Relaxed structures from a DFT study of the reaction BCl3 → BCl2* + Cl* (dissociative adsorption) on bare monoclinic HfO2(-111)

They can include metastable forms, forms that only their symmetry keeps from distorting, and reference structures, such as a clean host or a free molecule. Many lattices were held, and may come from another functional. Learned potentials proposed many of the starting structures, and made any amorphous part.

A slab (1 B, 3 Cl, 36 Hf and 72 O atoms), relaxed in r2SCAN+rVV10 with the first 36 atoms held:
112
Lattice="11.8704 0 0 -4.9449 11.0328 0 0 0 25" pbc="T T F"
O 7.925 3.174 6
O 2.319 6.852 6
O -3.286 10.529 6
O 10.59 0.415 6.448
O 4.985 4.093 6.448
O -0.62 7.771 6.448
O 4.385 0.5 6.553
O -1.22 4.177 6.553
O 5.045 7.855 6.553
O 8.164 0.628 6.949
Hf 9.442 2.306 6.904
O 2.559 4.306 6.949
Hf 3.837 5.984 6.904
O -3.046 7.983 6.949
Hf -1.768 9.662 6.904
O 1.771 1.988 7.136
O 8.036 5.665 7.136
O 2.431 9.343 7.136
Hf 3.791 2.556 7.16
Hf -1.815 6.234 7.16
Hf 4.451 9.911 7.16
Hf 6.25 0.095 7.445
Hf 0.579 0.316 7.425
Hf 0.645 3.773 7.445
Hf 6.844 3.994 7.425
Hf 6.91 7.45 7.445
Hf 1.239 7.671 7.425
O 5.826 2.099 7.943
O 0.221 5.776 7.943
O 6.486 9.454 7.943
O -0.571 2.208 8.154
O 5.695 5.886 8.154
O 0.089 9.564 8.154
O 8.513 3.061 8.492
O 2.908 6.738 8.492
O -2.697 10.416 8.492
O 3.741 2.889 9.129
O -1.867 6.584 9.131
O 4.399 10.251 9.13
O 6.636 0.182 9.502
O 1.028 3.86 9.494
O 7.301 7.539 9.501
O 0.224 0.263 9.728
O 6.495 3.94 9.73
O 0.889 7.628 9.736
Hf 5.492 2.027 10.03
Hf -0.132 5.716 10.045
Hf 6.147 9.378 10.027
O 4.213 0.433 10.197
O -1.395 4.108 10.177
O 4.878 7.784 10.184
Hf -0.283 2.252 10.264
Hf 5.99 5.924 10.273
Hf 0.362 9.61 10.302
Hf 8.539 3.542 10.501
Hf 2.939 7.195 10.474
Hf -2.676 10.899 10.488
O 9.646 1.676 10.577
O 4.045 5.347 10.564
O -1.569 9.04 10.594
Hf 8.382 0.096 10.732
Hf 2.767 3.755 10.729
Hf -2.822 7.422 10.764
O 1.753 1.845 11.025
O 8.027 5.515 11.039
O 2.435 9.189 11.03
O 7.223 1.918 11.278
O 1.632 5.593 11.25
O -3.985 9.282 11.272
O 4.519 2.883 11.642
O 5.168 10.235 11.64
O -1.111 6.545 11.654
O -0.26 2.759 12.266
O 6.013 6.4 12.28
O 0.433 10.113 12.322
O 8.818 3.569 12.619
O 3.256 7.259 12.593
O -2.383 10.972 12.618
O 2.423 3.694 12.807
O 3.083 11.025 12.823
O -3.195 7.35 12.85
Hf 2.152 9.065 13.182
Hf 1.381 1.814 13.32
Hf 7.6 1.996 13.333
Hf 7.691 5.457 13.339
Hf 1.993 5.682 13.302
Hf -3.624 9.368 13.304
O 0.885 7.483 13.368
O 0.204 0.127 13.578
Hf 4.467 3.242 13.608
O 6.48 3.775 13.62
Hf 5.117 10.586 13.613
Hf -1.133 6.937 13.691
O 0.111 5.167 13.842
O 5.701 1.431 13.888
Hf -1.197 3.505 13.867
Hf 5.092 7.142 13.879
O 6.352 8.84 13.861
Hf -0.645 10.888 13.876
O -1.734 8.996 14.077
O 9.469 1.597 14.204
O 3.876 5.28 14.189
O 3.252 1.721 14.269
O -2.33 5.348 14.316
O 3.915 9.027 14.288
O 0.312 2.609 14.76
O 6.601 6.262 14.771
O 0.993 9.742 14.803
B 0.641 9.377 16.086
Cl -0.187 7.547 16.186
Cl -0.823 10.635 16.514
Cl 1.908 9.415 17.361

A slab (1 B, 3 Cl, 36 Hf and 72 O atoms), relaxed in r2SCAN+rVV10 with the first 36 atoms held:
112
Lattice="11.8704 0 0 -4.9449 11.0328 0 0 0 25" pbc="T T F"
O 7.925 3.174 6
O 2.319 6.852 6
O -3.286 10.529 6
O 10.59 0.415 6.448
O 4.985 4.093 6.448
O -0.62 7.771 6.448
O 4.385 0.5 6.553
O -1.22 4.177 6.553
O 5.045 7.855 6.553
O 8.164 0.628 6.949
Hf 9.442 2.306 6.904
O 2.559 4.306 6.949
Hf 3.837 5.984 6.904
O -3.046 7.983 6.949
Hf -1.768 9.662 6.904
O 1.771 1.988 7.136
O 8.036 5.665 7.136
O 2.431 9.343 7.136
Hf 3.791 2.556 7.16
Hf -1.815 6.234 7.16
Hf 4.451 9.911 7.16
Hf 6.25 0.095 7.445
Hf 0.579 0.316 7.425
Hf 0.645 3.773 7.445
Hf 6.844 3.994 7.425
Hf 6.91 7.45 7.445
Hf 1.239 7.671 7.425
O 5.826 2.099 7.943
O 0.221 5.776 7.943
O 6.486 9.454 7.943
O -0.571 2.208 8.154
O 5.695 5.886 8.154
O 0.089 9.564 8.154
O 8.513 3.061 8.492
O 2.908 6.738 8.492
O -2.697 10.416 8.492
O 3.741 2.891 9.128
O -1.873 6.586 9.136
O 4.398 10.241 9.13
O 6.634 0.175 9.5
O 1.026 3.863 9.497
O 7.306 7.537 9.505
O 0.222 0.257 9.729
O 6.499 3.945 9.733
O 0.893 7.633 9.729
Hf 5.488 2.028 10.028
Hf 6.156 9.37 10.03
Hf -0.146 5.727 10.063
O 4.215 0.433 10.207
O -1.397 4.107 10.186
O 4.877 7.784 10.183
Hf -0.283 2.252 10.261
Hf 5.995 5.93 10.273
Hf 0.359 9.607 10.294
Hf 8.538 3.539 10.5
Hf 2.941 7.191 10.466
Hf -2.683 10.897 10.483
O 9.639 1.671 10.56
O 4.047 5.349 10.563
O -1.571 9.05 10.587
Hf 8.384 0.093 10.726
Hf 2.762 3.759 10.728
Hf -2.796 7.416 10.8
O 1.752 1.848 11.015
O 2.427 9.183 11.04
O 8.029 5.518 11.063
O 7.215 1.908 11.271
O 1.633 5.606 11.255
O -3.982 9.274 11.29
O 4.513 2.883 11.639
O 5.167 10.231 11.639
O -1.095 6.569 11.664
O -0.279 2.72 12.264
O 6.013 6.419 12.276
O 0.42 10.081 12.337
O 8.808 3.538 12.602
O 3.242 7.264 12.591
O -2.392 10.979 12.6
O 2.416 3.693 12.806
O 3.074 11.018 12.818
O -3.164 7.362 12.911
Hf 2.165 9.049 13.174
Hf 1.368 1.82 13.316
Hf 7.59 1.988 13.323
Hf 7.686 5.449 13.336
Hf 1.976 5.689 13.307
Hf -3.623 9.374 13.327
O 0.896 7.499 13.519
O 0.202 0.125 13.588
Hf 4.458 3.246 13.602
O 6.471 3.776 13.602
Hf 5.116 10.586 13.61
O 0.087 5.138 13.759
Hf -1.139 6.909 13.836
Hf -0.677 10.895 13.833
O 5.689 1.44 13.888
Hf -1.215 3.491 13.859
Hf 5.092 7.139 13.88
O 6.348 8.842 13.872
O 9.455 1.58 14.207
O 3.867 5.282 14.181
O -1.741 9.089 14.163
O 3.243 1.715 14.269
O -2.362 5.278 14.298
O 3.908 9.03 14.297
O 0.309 2.612 14.758
O 6.588 6.251 14.77
O 1.068 9.88 14.846
Cl -0.626 7.098 16.218
B 0.891 9.918 16.152
Cl -0.602 10.84 16.644
Cl 1.995 9.385 17.381

A slab (1 B, 3 Cl, 36 Hf and 72 O atoms), relaxed in r2SCAN+rVV10 with the first 36 atoms held:
112
Lattice="11.8704 0 0 -4.9449 11.0328 0 0 0 25" pbc="T T F"
O 7.925 3.174 6
O 2.319 6.852 6
O -3.286 10.529 6
O 10.59 0.415 6.448
O 4.985 4.093 6.448
O -0.62 7.771 6.448
O 4.385 0.5 6.553
O -1.22 4.177 6.553
O 5.045 7.855 6.553
O 8.164 0.628 6.949
Hf 9.442 2.306 6.904
O 2.559 4.306 6.949
Hf 3.837 5.984 6.904
O -3.046 7.983 6.949
Hf -1.768 9.662 6.904
O 1.771 1.988 7.136
O 8.036 5.665 7.136
O 2.431 9.343 7.136
Hf 3.791 2.556 7.16
Hf -1.815 6.234 7.16
Hf 4.451 9.911 7.16
Hf 6.25 0.095 7.445
Hf 0.579 0.316 7.425
Hf 0.645 3.773 7.445
Hf 6.844 3.994 7.425
Hf 6.91 7.45 7.445
Hf 1.239 7.671 7.425
O 5.826 2.099 7.943
O 0.221 5.776 7.943
O 6.486 9.454 7.943
O -0.571 2.208 8.154
O 5.695 5.886 8.154
O 0.089 9.564 8.154
O 8.513 3.061 8.492
O 2.908 6.738 8.492
O -2.697 10.416 8.492
O 3.731 2.872 9.127
O -1.87 6.567 9.132
O 4.393 10.248 9.133
O 6.632 0.172 9.505
O 1.024 3.862 9.493
O 7.296 7.532 9.501
O 0.227 0.261 9.727
O 6.496 3.94 9.728
O 0.892 7.626 9.73
Hf 5.499 2.024 10.039
Hf -0.126 5.702 10.031
Hf 6.142 9.383 10.03
O -1.397 4.111 10.207
O 4.883 7.783 10.207
O 4.226 0.425 10.254
Hf -0.282 2.246 10.263
Hf 5.984 5.916 10.273
Hf 0.363 9.599 10.304
Hf 8.527 3.521 10.516
O 4.029 5.36 10.54
Hf 2.936 7.2 10.47
Hf -2.677 10.885 10.492
O 9.651 1.675 10.568
O -1.583 9.025 10.551
Hf 8.374 0.106 10.749
Hf 2.764 3.763 10.727
Hf -2.841 7.425 10.745
O 1.764 1.832 11.034
O 8.029 5.506 11.049
O 2.436 9.191 11.046
O 7.226 1.914 11.285
O 1.617 5.608 11.266
O -3.988 9.274 11.278
O 4.521 2.953 11.6
O -1.076 6.587 11.641
O 5.174 10.248 11.635
O -0.243 2.759 12.253
O 5.992 6.343 12.292
O 0.373 9.924 12.35
O 3.212 7.253 12.593
O -2.364 10.91 12.621
O 8.773 3.548 12.652
O 2.427 3.696 12.805
O -3.185 7.338 12.829
O 3.077 11.013 12.836
Hf 2.158 9.054 13.207
Hf 1.379 1.802 13.32
Hf 7.673 5.422 13.348
Hf 1.999 5.682 13.328
Hf -3.605 9.334 13.33
Hf 7.592 1.96 13.437
O 0.238 0.099 13.598
O 5.591 1.4 13.568
Hf 4.454 3.215 13.574
Hf -1.133 6.902 13.615
Hf 5.139 10.577 13.607
O 6.469 3.74 13.713
O 0.909 7.482 13.703
Hf -1.201 3.474 13.846
O 0.092 5.162 13.804
O 6.367 8.814 13.836
Hf 5.089 7.124 13.888
Hf -0.645 10.873 13.865
O 9.607 1.577 14.082
O 3.864 5.293 14.203
O -1.727 8.937 14.21
O 3.229 1.713 14.261
O -2.328 5.355 14.304
O 3.936 9.009 14.288
O 0.329 2.623 14.753
O 6.607 6.266 14.778
O 1.15 10.013 14.787
Cl 7.37 1.167 15.999
B 1.292 10.508 16.056
Cl 4.455 0.116 16.519
Cl 1.992 9.479 17.346

A slab (1 B, 3 Cl, 36 Hf and 72 O atoms), relaxed in r2SCAN+rVV10 with the first 36 atoms held:
112
Lattice="11.8704 0 0 -4.9449 11.0328 0 0 0 25" pbc="T T F"
O 7.925 3.174 6
O 2.319 6.852 6
O -3.286 10.529 6
O 10.59 0.415 6.448
O 4.985 4.093 6.448
O -0.62 7.771 6.448
O 4.385 0.5 6.553
O -1.22 4.177 6.553
O 5.045 7.855 6.553
O 8.164 0.628 6.949
Hf 9.442 2.306 6.904
O 2.559 4.306 6.949
Hf 3.837 5.984 6.904
O -3.046 7.983 6.949
Hf -1.768 9.662 6.904
O 1.771 1.988 7.136
O 8.036 5.665 7.136
O 2.431 9.343 7.136
Hf 3.791 2.556 7.16
Hf -1.815 6.234 7.16
Hf 4.451 9.911 7.16
Hf 6.25 0.095 7.445
Hf 0.579 0.316 7.425
Hf 0.645 3.773 7.445
Hf 6.844 3.994 7.425
Hf 6.91 7.45 7.445
Hf 1.239 7.671 7.425
O 5.826 2.099 7.943
O 0.221 5.776 7.943
O 6.486 9.454 7.943
O -0.571 2.208 8.154
O 5.695 5.886 8.154
O 0.089 9.564 8.154
O 8.513 3.061 8.492
O 2.908 6.738 8.492
O -2.697 10.416 8.492
O 3.741 2.889 9.128
O -1.867 6.584 9.132
O 4.399 10.251 9.13
O 6.636 0.183 9.502
O 1.028 3.861 9.494
O 7.301 7.539 9.501
O 0.224 0.263 9.727
O 6.495 3.94 9.73
O 0.889 7.628 9.736
Hf 5.492 2.027 10.031
Hf -0.132 5.716 10.046
Hf 6.147 9.378 10.028
O 4.213 0.433 10.197
O -1.396 4.109 10.177
O 4.878 7.784 10.183
Hf -0.283 2.253 10.264
Hf 5.99 5.924 10.272
Hf 0.362 9.61 10.301
Hf 8.539 3.541 10.501
Hf 2.939 7.195 10.474
Hf -2.676 10.899 10.488
O 9.646 1.676 10.578
O 4.045 5.348 10.564
O -1.569 9.04 10.594
Hf 8.381 0.096 10.733
Hf 2.767 3.756 10.729
Hf -2.822 7.422 10.764
O 1.752 1.846 11.024
O 8.027 5.515 11.039
O 2.435 9.189 11.03
O 7.223 1.919 11.278
O 1.631 5.593 11.251
O -3.985 9.282 11.272
O 4.519 2.886 11.64
O 5.167 10.234 11.64
O -1.111 6.545 11.656
O -0.259 2.766 12.265
O 6.014 6.401 12.279
O 0.432 10.112 12.32
O 8.818 3.569 12.619
O 3.255 7.26 12.592
O -2.384 10.972 12.617
O 2.423 3.695 12.807
O 3.083 11.026 12.824
O -3.196 7.35 12.85
Hf 2.151 9.066 13.182
Hf 1.381 1.815 13.318
Hf 7.6 1.997 13.334
Hf 7.691 5.458 13.34
Hf 1.993 5.682 13.303
Hf -3.624 9.368 13.303
O 0.885 7.483 13.369
O 0.203 0.127 13.57
Hf 4.467 3.243 13.607
O 6.48 3.777 13.619
Hf 5.116 10.587 13.614
Hf -1.131 6.939 13.693
O 0.112 5.168 13.849
O 5.699 1.433 13.882
Hf -1.197 3.506 13.867
Hf 5.092 7.143 13.878
O 6.352 8.841 13.862
Hf -0.647 10.89 13.873
O -1.734 8.995 14.075
O 9.469 1.597 14.205
O 3.875 5.282 14.189
O 3.251 1.723 14.267
O -2.33 5.349 14.317
O 3.914 9.026 14.287
O 0.311 2.607 14.759
O 6.601 6.263 14.77
O 0.992 9.75 14.801
B 0.639 9.395 16.087
Cl -0.176 7.562 16.192
Cl -0.836 10.647 16.504
Cl 1.899 9.466 17.368

A slab (1 B, 3 Cl, 36 Hf and 72 O atoms), relaxed in r2SCAN+rVV10 with the first 36 atoms held:
112
Lattice="11.8704 0 0 -4.9449 11.0328 0 0 0 25" pbc="T T F"
O 7.924 3.174 6
O 2.319 6.852 6
O -3.286 10.529 6
O 10.59 0.416 6.448
O 4.985 4.093 6.448
O -0.62 7.771 6.448
O 4.385 0.5 6.553
O -1.22 4.177 6.553
O 5.045 7.855 6.553
O 8.164 0.628 6.949
Hf 9.442 2.306 6.904
O 2.559 4.306 6.949
Hf 3.837 5.984 6.904
O -3.046 7.983 6.949
Hf -1.768 9.662 6.904
O 1.771 1.988 7.136
O 8.036 5.665 7.136
O 2.431 9.343 7.136
Hf 3.79 2.556 7.16
Hf -1.815 6.234 7.16
Hf 4.451 9.911 7.16
Hf 6.25 0.095 7.445
Hf 0.579 0.316 7.425
Hf 0.645 3.773 7.445
Hf 6.844 3.994 7.425
Hf 6.91 7.45 7.445
Hf 1.239 7.671 7.425
O 5.826 2.098 7.943
O 0.221 5.776 7.943
O 6.486 9.454 7.943
O -0.571 2.208 8.154
O 5.695 5.886 8.154
O 0.09 9.564 8.154
O 8.513 3.06 8.492
O 2.908 6.738 8.492
O -2.697 10.416 8.492
O 3.732 2.873 9.127
O -1.87 6.566 9.133
O 4.393 10.248 9.133
O 6.633 0.172 9.505
O 1.024 3.862 9.493
O 7.295 7.532 9.501
O 0.228 0.261 9.727
O 6.496 3.939 9.728
O 0.892 7.626 9.731
Hf 5.499 2.024 10.04
Hf -0.126 5.701 10.031
Hf 6.142 9.383 10.03
O -1.397 4.111 10.208
O 4.883 7.783 10.208
O 4.226 0.425 10.254
Hf -0.282 2.246 10.263
Hf 5.984 5.916 10.274
Hf 0.363 9.599 10.303
Hf 8.528 3.521 10.517
O 4.029 5.359 10.541
Hf 2.936 7.199 10.47
Hf -2.676 10.884 10.492
O 9.651 1.675 10.57
O -1.583 9.025 10.551
Hf 8.375 0.106 10.749
Hf 2.764 3.762 10.728
Hf -2.841 7.425 10.746
O 1.764 1.832 11.034
O 8.029 5.506 11.05
O 2.437 9.19 11.046
O 7.226 1.914 11.287
O 1.616 5.607 11.267
O -3.988 9.274 11.279
O 4.522 2.953 11.602
O -1.077 6.586 11.641
O 5.175 10.247 11.635
O -0.242 2.76 12.254
O 5.992 6.34 12.294
O 0.373 9.926 12.348
O 3.213 7.252 12.592
O -2.364 10.91 12.622
O 8.773 3.548 12.653
O 2.427 3.695 12.806
O -3.186 7.337 12.83
O 3.078 11.012 12.835
Hf 2.158 9.053 13.205
Hf 1.38 1.801 13.321
Hf 1.999 5.681 13.329
Hf -3.605 9.333 13.331
Hf 7.592 1.959 13.436
Hf 7.672 5.422 13.35
O 0.237 0.099 13.595
O 5.593 1.4 13.571
Hf 4.455 3.214 13.576
Hf -1.133 6.902 13.615
Hf 5.139 10.576 13.606
O 6.47 3.74 13.72
O 0.908 7.481 13.697
Hf -1.2 3.472 13.847
O 0.092 5.161 13.808
O 6.367 8.814 13.839
Hf 5.087 7.124 13.891
Hf -0.645 10.872 13.867
O 9.606 1.577 14.085
O 3.864 5.293 14.205
O -1.727 8.936 14.211
O 3.23 1.713 14.262
O -2.328 5.354 14.305
O 3.936 9.008 14.287
O 0.329 2.62 14.754
O 6.607 6.268 14.78
O 1.148 10.008 14.783
Cl 7.381 1.138 16.003
B 1.296 10.498 16.053
Cl 4.459 0.112 16.52
Cl 1.983 9.448 17.337

A slab (1 B, 3 Cl, 36 Hf and 72 O atoms), relaxed in r2SCAN+rVV10 with the first 36 atoms held:
112
Lattice="11.8704 0 0 -4.9449 11.0328 0 0 0 25" pbc="T T F"
O 7.925 3.174 6
O 2.319 6.852 6
O -3.286 10.529 6
O 10.59 0.415 6.448
O 4.985 4.093 6.448
O -0.62 7.771 6.448
O 4.385 0.5 6.553
O -1.22 4.177 6.553
O 5.045 7.855 6.553
O 8.164 0.628 6.949
Hf 9.442 2.306 6.904
O 2.559 4.306 6.949
Hf 3.837 5.984 6.904
O -3.046 7.983 6.949
Hf -1.768 9.662 6.904
O 1.771 1.988 7.136
O 8.036 5.665 7.136
O 2.431 9.343 7.136
Hf 3.791 2.556 7.16
Hf -1.815 6.234 7.16
Hf 4.451 9.911 7.16
Hf 6.25 0.095 7.445
Hf 0.579 0.316 7.425
Hf 0.645 3.773 7.445
Hf 6.844 3.994 7.425
Hf 6.91 7.45 7.445
Hf 1.239 7.671 7.425
O 5.826 2.099 7.943
O 0.221 5.776 7.943
O 6.486 9.454 7.943
O -0.571 2.208 8.154
O 5.695 5.886 8.154
O 0.089 9.564 8.154
O 8.513 3.061 8.492
O 2.908 6.738 8.492
O -2.697 10.416 8.492
O 3.737 2.886 9.128
O -1.872 6.582 9.134
O 4.397 10.259 9.123
O 6.632 0.178 9.502
O 1.03 3.866 9.494
O 7.301 7.532 9.502
O 0.22 0.262 9.73
O 6.502 3.947 9.728
O 0.892 7.629 9.728
Hf 5.49 2.026 10.031
Hf -0.128 5.709 10.023
Hf 6.159 9.377 10.037
O 4.219 0.429 10.236
O -1.396 4.11 10.178
O 4.881 7.778 10.174
Hf -0.275 2.249 10.275
Hf 5.985 5.923 10.274
Hf 0.355 9.61 10.294
Hf 8.538 3.544 10.506
Hf 2.943 7.197 10.463
Hf -2.697 10.88 10.498
O 9.658 1.676 10.603
O 4.035 5.356 10.561
O -1.569 9.033 10.565
Hf 8.379 0.101 10.724
Hf 2.761 3.756 10.735
Hf -2.85 7.453 10.773
O 1.771 1.837 11.03
O 2.422 9.186 11.041
O 8.03 5.522 11.061
O 7.227 1.927 11.279
O 1.622 5.613 11.268
O -3.981 9.278 11.285
O 4.534 2.934 11.612
O -1.087 6.569 11.633
O 5.103 10.175 11.611
O -0.206 2.832 12.25
O 6.003 6.389 12.292
O 0.425 10.027 12.348
O 8.803 3.571 12.623
O 3.243 7.28 12.584
O -2.338 10.929 12.613
O 2.44 3.696 12.816
O 3.077 11.026 12.827
O -3.197 7.375 12.867
O 0.153 0.158 13.245
Hf 2.17 9.059 13.171
Hf 1.392 1.793 13.346
Hf 7.696 5.461 13.347
Hf 2.026 5.687 13.322
Hf 7.601 1.989 13.359
Hf -3.58 9.389 13.446
Hf 4.485 3.243 13.576
Hf -1.098 6.892 13.595
Hf 5.138 10.611 13.562
O 5.653 1.413 13.703
O 6.504 3.767 13.707
O 0.949 7.492 13.666
Hf -1.187 3.49 13.842
Hf -0.68 10.866 13.837
O 0.141 5.158 13.859
Hf 5.107 7.164 13.889
O 6.355 8.879 13.875
O -1.508 8.869 14.006
O 9.545 1.601 14.123
O 3.888 5.315 14.2
O 3.297 1.748 14.253
O -2.314 5.349 14.303
O 3.896 9.047 14.314
O 0.298 2.572 14.761
O 6.615 6.296 14.779
O 1.08 10.011 14.913
Cl -3.036 10.567 15.64
B 1.744 10.291 16.021
Cl 7.398 0.902 16.275
Cl 1.986 9.146 17.325

A slab (1 B, 3 Cl, 36 Hf and 72 O atoms), relaxed in r2SCAN+rVV10 with the first 36 atoms held:
112
Lattice="11.8704 0 0 -4.9449 11.0328 0 0 0 25" pbc="T T F"
O 7.925 3.174 6
O 2.319 6.852 6
O -3.286 10.529 6
O 10.59 0.415 6.448
O 4.985 4.093 6.448
O -0.62 7.771 6.448
O 4.385 0.5 6.553
O -1.22 4.177 6.553
O 5.045 7.855 6.553
O 8.164 0.628 6.949
Hf 9.442 2.306 6.904
O 2.559 4.306 6.949
Hf 3.837 5.984 6.904
O -3.046 7.983 6.949
Hf -1.768 9.662 6.904
O 1.771 1.988 7.136
O 8.036 5.665 7.136
O 2.431 9.343 7.136
Hf 3.791 2.556 7.16
Hf -1.815 6.234 7.16
Hf 4.451 9.911 7.16
Hf 6.25 0.095 7.445
Hf 0.579 0.316 7.425
Hf 0.645 3.773 7.445
Hf 6.844 3.994 7.425
Hf 6.91 7.45 7.445
Hf 1.239 7.671 7.425
O 5.826 2.099 7.943
O 0.221 5.776 7.943
O 6.486 9.454 7.943
O -0.571 2.208 8.154
O 5.695 5.886 8.154
O 0.089 9.564 8.154
O 8.513 3.061 8.492
O 2.908 6.738 8.492
O -2.697 10.416 8.492
O 3.73 2.865 9.128
O -1.871 6.566 9.13
O 4.395 10.245 9.131
O 6.631 0.177 9.509
O 1.025 3.86 9.494
O 7.295 7.535 9.501
O 0.228 0.26 9.728
O 6.494 3.937 9.724
O 0.89 7.63 9.733
Hf 5.494 2.025 10.036
Hf -0.124 5.705 10.028
Hf 6.146 9.381 10.029
O -1.395 4.11 10.203
O 4.885 7.781 10.209
O 4.226 0.424 10.266
Hf -0.281 2.245 10.264
Hf 5.983 5.914 10.273
Hf 0.358 9.605 10.328
Hf 8.532 3.529 10.508
O 4.027 5.356 10.533
Hf 2.936 7.196 10.464
Hf -2.675 10.883 10.501
O 9.648 1.675 10.565
O -1.584 9.027 10.558
Hf 8.378 0.103 10.739
Hf 2.763 3.762 10.729
Hf -2.843 7.424 10.743
O 1.763 1.83 11.038
O 8.023 5.505 11.038
O 2.44 9.188 11.035
O 7.224 1.917 11.289
O 1.616 5.613 11.262
O -3.985 9.278 11.282
O 4.531 2.953 11.605
O -1.083 6.582 11.632
O 5.173 10.245 11.63
O -0.257 2.742 12.257
O 5.978 6.324 12.296
O 0.385 9.921 12.38
O 8.779 3.551 12.636
O 3.216 7.255 12.587
O -2.368 10.917 12.655
O 2.419 3.705 12.794
O -3.216 7.319 12.814
O 3.081 11.011 12.824
Hf 2.15 9.043 13.175
Hf 1.377 1.798 13.321
Hf 1.995 5.681 13.327
Hf -3.6 9.326 13.332
Hf 7.588 1.965 13.391
Hf 7.672 5.426 13.35
O 0.225 0.097 13.59
Hf 4.46 3.234 13.576
Hf -1.139 6.896 13.605
Hf 5.138 10.574 13.6
O 5.613 1.404 13.652
O 6.486 3.738 13.732
O 0.913 7.476 13.704
O 0.094 5.147 13.8
O 6.357 8.811 13.827
Hf -1.204 3.472 13.851
Hf 5.085 7.126 13.89
Hf -0.673 10.893 13.959
O 9.551 1.577 14.126
O -1.71 8.872 14.122
O 3.235 1.758 14.222
O 3.86 5.296 14.208
O -2.333 5.348 14.307
O 3.926 9.018 14.297
O 0.314 2.61 14.755
O 6.603 6.269 14.78
O 1.235 10.022 14.826
B 1.73 10.381 15.999
Cl 7.336 1.041 16.197
Cl -1.114 10.874 16.372
Cl 2.032 9.299 17.335

A slab (1 B, 3 Cl, 36 Hf and 72 O atoms), relaxed in r2SCAN+rVV10 with the first 36 atoms held:
112
Lattice="11.8704 0 0 -4.9449 11.0328 0 0 0 25" pbc="T T F"
O 7.924 3.174 6
O 2.319 6.852 6
O -3.286 10.529 6
O 10.59 0.416 6.448
O 4.985 4.093 6.448
O -0.62 7.771 6.448
O 4.385 0.5 6.553
O -1.22 4.177 6.553
O 5.045 7.855 6.553
O 8.164 0.628 6.949
Hf 9.442 2.306 6.904
O 2.559 4.306 6.949
Hf 3.837 5.984 6.904
O -3.046 7.983 6.949
Hf -1.768 9.662 6.904
O 1.771 1.988 7.136
O 8.036 5.665 7.136
O 2.431 9.343 7.136
Hf 3.79 2.556 7.16
Hf -1.815 6.234 7.16
Hf 4.451 9.911 7.16
Hf 6.25 0.095 7.445
Hf 0.579 0.316 7.425
Hf 0.645 3.773 7.445
Hf 6.844 3.994 7.425
Hf 6.91 7.45 7.445
Hf 1.239 7.671 7.425
O 5.826 2.098 7.943
O 0.221 5.776 7.943
O 6.486 9.454 7.943
O -0.571 2.208 8.154
O 5.695 5.886 8.154
O 0.09 9.564 8.154
O 8.513 3.06 8.492
O 2.908 6.738 8.492
O -2.697 10.416 8.492
O 3.74 2.891 9.128
O -1.873 6.585 9.137
O 4.398 10.24 9.131
O 6.634 0.175 9.501
O 1.025 3.863 9.497
O 7.306 7.537 9.505
O 0.222 0.257 9.73
O 6.498 3.945 9.733
O 0.893 7.633 9.73
Hf 5.488 2.027 10.028
Hf 6.156 9.37 10.031
Hf -0.146 5.726 10.063
O 4.215 0.434 10.208
O -1.397 4.107 10.188
O 4.877 7.784 10.185
Hf -0.284 2.252 10.26
Hf 5.995 5.93 10.273
Hf 0.359 9.606 10.294
Hf 8.538 3.539 10.5
Hf 2.941 7.191 10.467
Hf -2.684 10.897 10.483
O 9.639 1.671 10.561
O 4.047 5.349 10.564
O -1.572 9.05 10.588
Hf 8.384 0.093 10.727
Hf 2.761 3.76 10.728
Hf -2.796 7.415 10.801
O 1.751 1.849 11.015
O 2.428 9.183 11.041
O 8.029 5.518 11.063
O 7.214 1.908 11.272
O 1.633 5.606 11.255
O -3.983 9.273 11.291
O 4.513 2.884 11.64
O 5.168 10.231 11.642
O -1.095 6.569 11.664
O -0.281 2.718 12.264
O 6.013 6.416 12.277
O 0.42 10.08 12.337
O 8.807 3.537 12.602
O 3.241 7.263 12.592
O -2.395 10.98 12.599
O 2.415 3.694 12.806
O 3.074 11.017 12.82
O -3.165 7.361 12.912
Hf 2.164 9.049 13.176
Hf 1.366 1.82 13.315
Hf 7.589 1.987 13.325
Hf 7.686 5.448 13.338
Hf 1.976 5.689 13.309
Hf -3.624 9.374 13.328
O 0.896 7.499 13.518
O 0.202 0.125 13.593
Hf 4.457 3.246 13.603
O 6.471 3.775 13.609
Hf 5.115 10.585 13.613
O 0.086 5.137 13.757
Hf -1.138 6.908 13.835
Hf -0.679 10.896 13.831
O 5.687 1.439 13.886
Hf -1.216 3.49 13.86
Hf 5.093 7.138 13.879
O 6.347 8.841 13.876
O 9.452 1.58 14.212
O 3.866 5.281 14.185
O -1.743 9.091 14.163
O 3.241 1.716 14.267
O -2.362 5.277 14.297
O 3.907 9.028 14.297
O 0.308 2.611 14.758
O 6.59 6.253 14.772
O 1.066 9.882 14.847
Cl -0.619 7.101 16.216
B 0.885 9.931 16.153
Cl -0.612 10.85 16.635
Cl 1.985 9.417 17.393
